compound & symmetry & functional & plasma frequency [eV] & rms Fermi velocity [×10⁵ m/s] & resistivity times mean free path [×10⁻¹⁶ Ω m²] & lowest plasma frequency [eV] & highest plasma frequency [eV] & resistivity times mean free path along best axis [×10⁻¹⁶ Ω m²] \\
\hline
Ti$_{2}$MoNi & P4/mmm & r2SCAN & 4.94 & 4.64 & 9.84 & 4.33 & 5.97 & 7.19 \\
Pd$_{3}$Te$_{4}$ & C2/m & r2SCAN & 4.03 & 5.81 & 18.9 & 3.65 & 4.70 & 14.6 \\